Calculated properties

Task: estimate the rev-vdW-DF2 result for the band of the symmetric Hf-Cl stretch of Cl bonded to Hf (one mode per cell) at the reacting site after the step Si-H* + HfCl4 → Si-HfCl3* + HCl on Si(110), with one H on each top Si atom (1.3 nm² cell) (remark: the product may have lower forms).
Answer: harmonic normal-mode frequency 373 cm^-1

Q: What does PBEsol give for the band of the antisymmetric C-H stretch of CH3 bonded to Si (6 modes per cell) at the reacting site after the step O-H* + SiMe3Cl → O-SiMe3* + HCl on amorphous SiO₂ surface carrying 4.1 × 10¹⁴ OH/cm² (slab model with a cell area of 1.5 nm²) (remark: such values missed their lab check in r2SCAN+rVV10; one small patch, and a learned potential made the glass; the product may have lower forms)?
A: The ω_harm (intensity-weighted mean) is 3035 cm^-1.